With hybrid DFT (HSE06), we obtain for LaRuGeSi in P21/m an elastic Debye temperature of 369.7 K. Calculations on orthorhombic Sn₄Ca₂Sr in Immm with DFT-PBEsol yield an elastic Debye temperature of 195.7 K.